Task: estimate the rev-vdW-DF2 result for atomic oxygen adsorbed on the Ir(211) surface with 1.6 preadsorbed acetylacetonate ligands per nm² (1.82 nm² cell, acac: acetylacetonate) (remark: the layer has a lower arrangement that the search missed; the search may have missed a lower arrangement of the layer).
Answer: shortest bond from adsorbate O to surface Ir 1.92 Å